DFT results

At the rev-vdW-DF2//r2SCAN+rVV10 level, the reaction C2H2(g) → C2H2* (addition to dangling bonds; one C atom bonds to each site) at two neighbouring atoms of a step's edge (bare C and bare C) on otherwise H-passivated 4H-SiC(0001) surface with bilayer-high steps (2.62 nm² cell) (remark: r2SCAN+rVV10 missed its lab check on barriers; a spin crossing wasn't calculated) shows a transition-state energy relative to the adsorbed state of 0.29 eV, a transition-state energy relative to the separated reactants of 0.09 eV, a backward reaction barrier of 4.26 eV and an overall energy barrier (largest rise from any state to a later one) of 0.29 eV.